Calculated properties

| formula | symmetry | functional | result |
|---|---|---|---|
| triclinic Sn13Co2 | P-1, No. 2 | r2SCAN | elastic constant C11 76.8 GPa; elastic constant C12 27.5 GPa; elastic constant C13 34.8 GPa; elastic constant C22 108 GPa; elastic constant C23 44.9 GPa; elastic constant C33 103 GPa |
| tetragonal Ga2BaTe4 | P4/nbm, No. 125 | r2SCAN+rVV10 | elastic constant C11 40.7 GPa; elastic constant C12 16.3 GPa; elastic constant C13 14.8 GPa; elastic constant C33 63.4 GPa; elastic constant C44 14.9 GPa; elastic constant C66 14.3 GPa |
| hexagonal AuAgCa2P2 | P-6m2, No. 187 | r2SCAN | elastic constant C11 166 GPa; elastic constant C12 80.3 GPa; elastic constant C13 30.7 GPa; elastic constant C33 91.6 GPa; elastic constant C44 31.0 GPa |
| tetragonal ZnMgO2 | I-42d, No. 122 | r2SCAN | elastic constant C11 162 GPa; elastic constant C12 123 GPa; elastic constant C13 123 GPa; elastic constant C33 169 GPa; elastic constant C44 75.8 GPa; elastic constant C66 75.5 GPa |